First-principles data

DFT-r2SCAN run on Ce3Cr2N6 (I4/mmm) finished: electrons per atom (filled shells, N 2p) = 3.9, band centre from the Fermi level (filled shells, N 2p) = -3.64 eV
DFT-r2SCAN run on Rh4Ti2Zn3 (P-3m1) finished: electrons per atom (filled shells, Ti 3d) = 2.8, band centre from the Fermi level (filled shells, Ti 3d) = -2.61 eV, electrons per atom (filled shells, Rh 4d) = 8.5, band centre from the Fermi level (filled shells, Rh 4d) = -2.85 eV, electrons per atom (filled shells, Zn 3d) = 10, band centre from the Fermi level (filled shells, Zn 3d) = -7.28 eV
DFT-r2SCAN run on La3RuAl3Ge2 (P-62m) finished: electrons per atom (filled shells, La 5d) = 2.2, band centre from the Fermi level (filled shells, La 5d) = -2.37 eV, electrons per atom (filled shells, La 4f) = 0.2, band centre from the Fermi level (filled shells, La 4f) = -1.66 eV, electrons per atom (filled shells, Ru 4d) = 7.4, band centre from the Fermi level (filled shells, Ru 4d) = -2.00 eV
DFT-r2SCAN run on CrH7Na3 (Cm) finished: electrons per atom (filled shells, Cr 3d) = 5.1, band centre from the valence band top (filled shells, Cr 3d) = -0.95 eV, electrons per atom (filled shells, H 1s) = 1.3, band centre from the valence band top (filled shells, H 1s) = -2.19 eV
DFT-r2SCAN run on AgIn4Zn (P4/mmm) finished: electrons per atom (filled shells, Ag 4d) = 9.7, band centre from the Fermi level (filled shells, Ag 4d) = -5.61 eV, electrons per atom (filled shells, Zn 3d) = 9.9, band centre from the Fermi level (filled shells, Zn 3d) = -7.84 eV, electrons per atom (filled shells, In 5s) = 1.3, band centre from the Fermi level (filled shells, In 5s) = -5.33 eV
DFT-r2SCAN run on InNiS3Zr (P-1) finished: electrons per atom (filled shells, Ni 3d) = 8.7, band centre from the Fermi level (filled shells, Ni 3d) = -2.04 eV, electrons per atom (filled shells, In 5s) = 1.8, band centre from the Fermi level (filled shells, In 5s) = -3.34 eV, electrons per atom (filled shells, In 5p) = 1.0, electrons per atom (filled shells, Zr 4d) = 2.8
r2SCAN+U+rVV10 run on Br7SV3 (Cm) finished: electrons per atom (filled shells, V 3d) = 3.5, band centre from the valence band top (filled shells, V 3d) = -1.88 eV, electrons per atom (filled shells, S 3p) = 4.6, band centre from the valence band top (filled shells, S 3p) = -2.31 eV, electrons per atom (filled shells, Br 4p) = 5.4, band centre from the valence band top (filled shells, Br 4p) = -2.58 eV
DFT-r2SCAN run on MgSO4 (Pnma) finished: electrons per atom (filled shells, S 3p) = 1.2, band centre from the valence band top (filled shells, S 3p) = -6.24 eV, electrons per atom (filled shells, O 2p) = 5.0, band centre from the valence band top (filled shells, O 2p) = -2.94 eV
r2SCAN+rVV10 run on SSe (Fddd) finished: electrons per atom (filled shells, Se 4p) = 4.0, band centre from the valence band top (filled shells, Se 4p) = -3.46 eV, electrons per atom (filled shells, S 3p) = 4.2, band centre from the valence band top (filled shells, S 3p) = -3.65 eV
DFT-r2SCAN run on Fe5Ga2Mn5 (C2/m) finished: electrons per atom (filled shells, Mn 3d) = 5.7, band centre from the Fermi level (filled shells, Mn 3d) = -2.79 eV, electrons per atom (filled shells, Fe 3d) = 6.8, band centre from the Fermi level (filled shells, Fe 3d) = -2.58 eV, electrons per atom (filled shells, Ga 4s) = 1.3, band centre from the Fermi level (filled shells, Ga 4s) = -7.36 eV
DFT-r2SCAN run on Sc3ZrAu4 (R-3m) finished: electrons per atom (filled shells, Sc 3d) = 1.8, band centre from the Fermi level (filled shells, Sc 3d) = -2.49 eV, electrons per atom (filled shells, Zr 4d) = 3.2, band centre from the Fermi level (filled shells, Zr 4d) = -2.46 eV, electrons per atom (filled shells, Au 5d) = 9.6, band centre from the Fermi level (filled shells, Au 5d) = -5.28 eV
DFT-r2SCAN run on Ga4Ir2ScZr (Amm2) finished: electrons per atom (filled shells, Ga 4s) = 1.1, band centre from the Fermi level (filled shells, Ga 4s) = -7.11 eV, electrons per atom (filled shells, Ga 4p) = 2.3, band centre from the Fermi level (filled shells, Ga 4p) = -3.47 eV
DFT-r2SCAN run on AuCu2Sn4 (R-3m) finished: electrons per atom (filled shells, Sn 5p) = 2.7, band centre from the Fermi level (filled shells, Sn 5p) = -3.56 eV
DFT-r2SCAN run on V6FeGe (Pm-3) finished: electrons per atom (filled shells, Ge 4p) = 3.2, band centre from the Fermi level (filled shells, Ge 4p) = -3.96 eV
r2SCAN+U run on O6PuRa2Sc (Fm-3m) finished: electrons per atom (filled shells, Sc 3d) = 1.2, band centre from the valence band top (filled shells, Sc 3d) = -2.54 eV, electrons per atom (filled shells, Pu 6d) = 1.7, band centre from the valence band top (filled shells, Pu 6d) = -3.16 eV, electrons per atom (filled shells, Pu 5f) = 4.6, band centre from the valence band top (filled shells, Pu 5f) = -1.67 eV
r2SCAN+rVV10 run on C2H2AgN7O4 (P212121) finished: electrons per atom (filled shells, N 2p) = 2.5, band centre from the valence band top (filled shells, N 2p) = -5.57 eV, electrons per atom (filled shells, H 1s) = 0.6, band centre from the valence band top (filled shells, H 1s) = -7.18 eV